First-principles data

MoVS4 in P2/m | r2SCAN+D3(BJ) | theoretical energy gap: 0.00 eV
monoclinic MoP2 (molybdenum diphosphide) in #12 | r2SCAN | λ: 0.332 | electronic mean free path at T = 300 K: 6.595 nm